We ran DFT (r2SCAN) on tetragonal YFeRh4Ga2 in P4/mmm and found that its V/N is 14.9 Å^3/atom.
We ran DFT (r2SCAN) on trigonal AcSc(PO4)2 in P-3m1 and found that its V/N is 13.9 Å^3/atom.
When tetragonal K2CaCdAs2 in P-4m2 is calculated with hybrid DFT (HSE06), the calculated band gap is 1.38 eV.
When rhombohedral K4Pb3O8 in R-3m is calculated with DFT (r2SCAN), the calculated direct band gap with SOC is 1.22 eV.